According to DFT (r2SCAN), HgMg3SeTe3 (space group P3m1) has a ΔH$_{f}$ of -0.92 eV atom⁻¹.

According to DFT-PBEsol, Mg$_{3}$IrAu$_{2}$ (space group No. 123) has a ΔH$_{f}$ of -0.48 eV atom⁻¹.

According to RPA@r2SCAN, VMnGa (space group I4mm) (remark: doubtful: it includes the strain energy of another functional's geometry) has a ΔH$_{f}$ of -0.24 eV atom⁻¹.

According to DFT (r2SCAN), HgAs$_{2}$ (space group No. 69) has a ΔH$_{f}$ of 0.31 eV atom⁻¹.